Si(111), with one H on each top Si atom, then modified (H replaced by Br: 5.2 per nm²), recoil ejection of SiBr from the surface, kick along the outward normal to the group SiBr as a whole, which has 3 Si-Si bonds to the surface and whose Si lies 2.23 Å below the highest atom, 1.15 nm² cell at 0 K / r2SCAN (remark: this method missed its lab check on differences between elements' cohesive energies) / frozen-geometry removal energy E$_{rem}$ of neutral SiBr: 6.15 eV